DFT results

## CaMgH4 [I41md]
AM05 results
remark: doubtful: it includes the strain energy of another functional's geometry
energy of mixing from MgH2 and CaH2 in the P42/mnm structure: 15.94 meV/atom